First-principles data

Calculations on fluorite titanium dioxide with GGA-PBEsol yield an energy relative to the anatase structure of 250.3 meV/atom.